Computed values

Calculations on TaMn2Ga5 [I4/mmm] with DFT-r2SCAN yield a Ta 5d orbital occupancy per atom of 4.3, a band center ε_5d − EF of occupied Ta states of -2.97 eV, a Mn 3d orbital occupancy per atom of 5.8, a band center ε_3d − EF of occupied Mn states of -2.55 eV, a Ga 4s orbital occupancy per atom of 1.0 and a band center ε_4s − EF of occupied Ga states of -7.45 eV.
With r2SCAN+U, we obtain for Mn3SbO8 [P6_3mc] a Mn 3d orbital occupancy per atom of 4.8, a band center ε_3d − EF of occupied Mn states of -5.30 eV, a Sb 5s orbital occupancy per atom of 0.7, a band center ε_5s − EF of occupied Sb states of -9.82 eV, a Sb 5p orbital occupancy per atom of 1.0 and a band center ε_5p − EF of occupied Sb states of -6.55 eV.
Calculations on Ba3CaCuSi6O17 [Ama2] with r2SCAN+U yield a Ba 5p orbital occupancy per atom of 5.9, an occupied Ba 5p band center relative to the valence band maximum of -10.66 eV, a Cu 3d orbital occupancy per atom of 9.2, an occupied Cu 3d band center relative to the valence band maximum of -3.25 eV, a Si 3p orbital occupancy per atom of 0.9 and an occupied Si 3p band center relative to the valence band maximum of -4.96 eV.
Calculations on C13H9FN2O4 [P2_1] with r2SCAN+rVV10 yield a N 2p orbital occupancy per atom of 3.7, an occupied N 2p band center relative to the valence band maximum of -5.66 eV, a F 2p orbital occupancy per atom of 5.3 and an occupied F 2p band center relative to the valence band maximum of -5.02 eV.
With DFT-r2SCAN, we obtain for Ca2Ru2Si2C [C2/m] a Ru 4d orbital occupancy per atom of 7.5, a band center ε_4d − EF of occupied Ru states of -3.10 eV, a Si 3p orbital occupancy per atom of 3.1, a band center ε_3p − EF of occupied Si states of -3.08 eV, a C 2p orbital occupancy per atom of 3.2 and a band center ε_2p − EF of occupied C states of -4.16 eV.
Calculations on MnAsSe [P2_1/c] with DFT-r2SCAN yield a Mn 3d orbital occupancy per atom of 5.4, a band center ε_3d − EF of occupied Mn states of -3.73 eV, an As 4s orbital occupancy per atom of 1.8, a band center ε_4s − EF of occupied As states of -10.98 eV, an As 4p orbital occupancy per atom of 3.6 and a band center ε_4p − EF of occupied As states of -3.38 eV.
With DFT-r2SCAN, we obtain for Zr6AgAu [I4/mmm] a Zr 4d orbital occupancy per atom of 3.1, a band center ε_4d − EF of occupied Zr states of -1.45 eV, an Ag 4d orbital occupancy per atom of 9.7, a band center ε_4d − EF of occupied Ag states of -5.46 eV, an Au 5d orbital occupancy per atom of 9.6 and a band center ε_5d − EF of occupied Au states of -5.20 eV.
Calculations on CoPd2Pt5 [I4/mmm] with DFT-r2SCAN yield a Co 3d orbital occupancy per atom of 7.5, a band center ε_3d − EF of occupied Co states of -2.85 eV, a Pd 4d orbital occupancy per atom of 9.3, a band center ε_4d − EF of occupied Pd states of -2.73 eV, a Pt 5d orbital occupancy per atom of 8.9 and a band center ε_5d − EF of occupied Pt states of -3.47 eV.
With DFT-r2SCAN, we obtain for LaMg5P4 [P-3m1] a La 5d orbital occupancy per atom of 2.3, a La 4f orbital occupancy per atom of 0.2, a band center ε_4f − EF of occupied La states of -2.67 eV, a P 3p orbital occupancy per atom of 4.8 and a band center ε_3p − EF of occupied P states of -3.73 eV.
Calculations on C10H20Br2GeS4 [P2/c] with r2SCAN+rVV10 yield a S 3p orbital occupancy per atom of 4.1, a Br 4p orbital occupancy per atom of 5.4 and an occupied Br 4p band center relative to the valence band maximum of -2.35 eV.
Calculations on La2Pd4Ge3Sb [P-4m2] with DFT-r2SCAN yield a Sb 5p orbital occupancy per atom of 3.3 and a band center ε_5p − EF of occupied Sb states of -3.79 eV.
With DFT-r2SCAN, we obtain for Ba5Al2Si7 [C2/m] a Ba 5p orbital occupancy per atom of 6.0, a band center ε_5p − EF of occupied Ba states of -13.90 eV, an Al 3p orbital occupancy per atom of 2.4, a band center ε_3p − EF of occupied Al states of -3.57 eV, a Si 3p orbital occupancy per atom of 3.3 and a band center ε_3p − EF of occupied Si states of -2.78 eV.